DFT results

GGA-PBE run on Zr2CN (No. 123), -1.5% (100) biaxial strain finished: cell volume per atom = 12.4 Å³/atom